Computed values

the wet-etch reaction in which aqueous HF2⁻ breaks the Si-Si bond of silicon modeled as a SiH(SiH3)2-SiH3 cluster (explicit solvation by 4 further H2O, 1 mol dm⁻³ etchant, by an associative mechanism) was studied in LC-ωPBE-D3(BJ)/SMD//B3LYP-D4 (remark: this method missed its lab check), where its Gibbs energy change ΔG for forming the prereaction complex from the separated reactants at 25 °C equals 23.4 kJ/mol, its ΔG‡(TS1) relative to separated reactants (Si–F formation + 2 H transfers, 25 °C) equals 76.4 kJ/mol, its ΔGIM relative to the sum of the isolated reactants (adduct intermediate, T = 25 °C) equals 69.8 kJ/mol, its ΔG‡ of TS2 for Si–Si scission with 2 H transfers at 25 °C, measured from the separated reactants equals 134.5 kJ/mol and its Gibbs free energy of the product complex relative to the separated reactants at 25 °C equals -32.2 kJ/mol.

The band of the O-H stretch of weakly hydrogen-bonded OH bonded to Si (the lower in wavenumber of 2 such; one mode per cell) at the reacting site before the step Zr-O-H* + HfCl4 → Zr-O-HfCl3* + HCl (earlier: ZrCl4 binds at O-H and loses Cl as HCl, then H2O replaces the grafted group's Cl with OH, releasing HCl (three times)) on α-cristobalite SiO2(101) with a single-silanol density of 4.9 nm⁻² (A_cell = 1.6 nm²) was studied in rev-vdW-DF2 (remark: not checked against measurements), where its surface-normal component of the infrared intensity per cell equals 15 km/mol.

an In atom inserted into amorphous CaMgSi2O6 (total cell charge 0, mean over cells of the lowest-energy site) was studied in HSE06 on r²SCAN geometries (remark: not checked against measurements; a learned potential made the glass), where its insertion energy relative to an isolated In atom equals 0.54 eV.

Within rev-vdW-DF2//r²SCAN+rVV10, the reaction H2O(g) → OH* + H* (dissociative adsorption; OH goes to the Ga atom and H to the As atom) at two bonded surface atoms (bare Ga and bare As) on bare GaAs(111)A-(2×2) (lateral cell area of 1.66 nm²) (remark: r2SCAN+rVV10 missed its lab check on barriers) is found to have a surface reaction barrier from the adsorbed reactant, E_act of 1.23 eV, a transition state energy with respect to the isolated reactants of 0.85 eV and an Ea,rev of 0.84 eV.

An O atom (neighbours Ga at 1.84 Å (which has 4 O), Ga at 1.85 Å (5 O), Ga at 2.02 Å (4 O); 2.54 Å from the defect) at an O vacancy holding two H (charge 0; as two H on metals; the missing O was bonded to 2 Ga and 1 Zn; nearest metals Ga at 1.7 Å, Ga at 1.9 Å, Zn at 2.0 Å, Ga at 3.0 Å and Ga at 3.2 Å) in amorphous Ga-Zn oxide (Ga:Zn = 5:1) was studied in r²SCAN ΔSCF (remark: not checked against measurements; a learned potential made the glass), where its O 1s core-level binding energy shift relative to the O average in the defect-free film equals -0.25 eV.

Within PBE0-D3(BJ)/SMD//B3LYP-D4, the aqueous cleavage of the Si-O bond of SiF3-OSiH3 (a cluster model of SiO2) by F⁻ (1 further explicit water, etchant at 1 mol/L, associative path) (remark: this method missed its lab check; with so few waters the separated reactants lie too high, so the etchant seems too reactive) is found to have a Gibbs free energy of the fourth transition state (Si-O bond cleavage) relative to the separated reactants at 25 °C of -22.9 kJ/mol and a Gibbs free energy of the product complex relative to the separated reactants at 25 °C of -59.9 kJ/mol.

Within HSE06 (relaxed in HSE06), an O vacancy with one H inside, in amorphous InGaSnZnO of composition In:Ga:Sn:Zn = 2:1:1:2 (remark: a learned potential made the glass; not checked against measurements; in r2SCAN it would probably ionise first at some sites) is found to have a standard deviation over sites of the lowest single-hop barrier, charge +1, from H on metal to a hydroxyl of 0.30 eV.

A surface O atom (bonded to H, and to C of the adsorbate; 1.3 Å above the adsorbate-free surface's top heavy atom) beside reacted CF2 (split into CHFO (with OH from the slab, on Zr) and F (on Zr)) on hydroxylated m-ZrO2(-111) at a bridging OH coverage of 4.5 nm⁻² (θ = 0.75 nm⁻²) was studied in HSE06 ΔSCF on r²SCAN+rVV10 geometries (remark: its lab check passed, but had no case like this; other products may be lower; less sure, as electrons probably drifted into a level that the hole pulls down), where its O 1s BE (vs. E_vac of the adsorbate-free surface, one-point calibration to experiment) equals 540.85 eV and its O 1s binding energy shift relative to the substrate peak equals 6.21 eV.

Within ωB97X-D3(BJ), the transition structure for formation of SiBrCl3 and BHBr2 via gas-phase ligand exchange of SiHCl3 with BBr3 (singlet pathway) is found to have a Si-H distance (breaking bond) of 1.66 angstrom, a bond order (Mayer) of the Si–H bond undergoing cleavage of 0.46, a B-Br distance (breaking bond) of 2.04 angstrom, a bond order (Mayer) of the B–Br bond undergoing cleavage of 0.90, a bond-forming Si···Br distance of 2.53 angstrom and a MBO of the forming Si–Br bond of 0.58.

Randomly placed Al atoms on Co sites in cubic AlCo (space group Pm-3m) (defect site fraction 11.8/100 overall, 24% on Co sites, FM initial guess, static ions, mean over x, y and z) was studied in LDA + Kubo-Greenwood on PBEsol geometries (remark: functionals differ widely on it), where its spin-up residual resistivity (spin parallel to the initial moments) equals 160 μΩ cm and its spin-down residual resistivity (spin antiparallel to the initial moments) equals 230 μΩ cm.

the reaction NiCp(NO)* → Ni(NO)* + (Cp)* on Ni/Si-terminated NiSi(111) precovered with 7.8 Ni per nm² (lateral cell area: 1.16 nm²) was studied in harmonic transition-state theory on r²SCAN+rVV10//rev-vdW-DF2 (remark: the same calculation in rev-vdW-DF2 missed its lab check on clean surfaces' barriers; may be too fast, as any rise to the separated fragments isn't counted), where its log10 of the forward rate coefficient in s⁻¹ at 200 °C equals 6.6, its log10 of the forward rate coefficient in s⁻¹ at 300 °C equals 7.7, its log10 of the forward rate coefficient in s⁻¹ at 400 °C equals 8.5 and its log10 of the reactive sticking probability at 300 °C equals 0.0.

The Sc_Si–Be_Si center in 4H-SiC (4H polytype, charge 0, spin 1/2, on the quasi-cubic site of Si and the quasi-cubic site of Si, about C1 symmetry, nucleus: Si with 3 C at 1.81 to 1.83 Å, 2.93 Å from the atom with the most spin) was studied in DD-PBE0 on HSE06 geometries (remark: the isotropic part lacks core polarization), where its isotropic hyperfine interaction with the ²⁹Si nucleus equals -4.26 MHz and its b(²⁹Si) (A∥ = a + 2b) equals -5.56 MHz.

Within optB88-vdW//rev-vdW-DF2, the bond-breaking step MoF6* → MoF5* + fluorine adatom on molybdenum (110) with a preadsorbed CO density of 10.7 nm⁻² (lateral cell area: 1.12 nm²) (remark: the same calculation in rev-vdW-DF2 missed its lab check on clean surfaces' barriers) is found to have an activation barrier relative to the adsorbed reactant of 0.29 eV.

Within GGA-PBEsol, Zn-doped rutile TiO2 (1 Zn on Ti sites and 1 on interstitial sites per 16 f.u.) (clamped single-domain crystal at 0 K, lowest-energy atomic arrangement found, optimized at zero stress, space group Cm, referred to ideal rutile axes a ≤ b) (remark: the same calculation in r2SCAN+rVV10 missed its lab check; the rutile cell can't hold a distortion that may lower it; undoped rutile TiO2 comes out much too soft) is found to have a smallest eigenvalue of the static dielectric tensor of 81.1, a second-largest principal static dielectric constant of 167 and a maximum principal static relative permittivity of 189.

Within rev-vdW-DF2, the band of the antisymmetric Si-C stretch of CH3 bonded to Si (mixed with the rock of CH3 bonded to Si; one mode per cell) at the reacting site after the step SiMe3* → SiMe2* + Me* (earlier: SiMe3(NMe2) dissociates at its bond to NMe2) on pristine Ir(111) (A_cell = 1.0 nm²) (remark: such values missed their lab check in r2SCAN+rVV10; the product may have lower forms) is found to have a harmonic normal-mode frequency of 643 cm⁻¹.

Within r²SCAN, P on N's site in wurtzite AlN (space group P63mc) (net spin 0 μB at charge +2 and 1 μB at charge +1, in a metastable form at charge +2) (remark: one charge would lose its carrier to a band; one vibration describes it poorly; such barriers missed their lab check, and real ones can be far lower) is found to have an Eb,n (classical, CC diagram, q = +2 before capture) of 1.81 eV and a ΔEb for hole capture, q = +1 (classical, from potential energy curves along the configuration coordinate) of 0.66 eV.